Calculated properties

formula, space group, functional, formation energy [eV/atom]
triclinic P3SbSiSnZn2, No. 1, PBEsol, -0.15
Si3Ge3N8, Cc, PET-OMAD-S (machine-learned potential), -0.73